Computed values

At the r²SCAN-D4//ωB97X-D3(BJ) level, the gas-phase dissociative ionization e⁻ + SiH(NHtBu)2 → Si(NHtBu)2 + H⁺ + 2 e⁻ (remark: not checked against measurements) shows an Eth (thermochemical, 0 K) of 15.50 eV.
According to rev-vdW-DF2, the reaction CH3NCH2* → CH3N* + CH2* on Ni/Si-terminated NiSi(111) has a transition-state C–N bond length for the bond being broken of 2.42 Å, a magnitude of the imaginary frequency at the transition state in the rigid-slab approximation of 262 cm^-1, a net adsorbate charge at the transition state from Bader analysis of -1.97 e and a change in forward activation energy on including zero-point energy of -0.13 eV.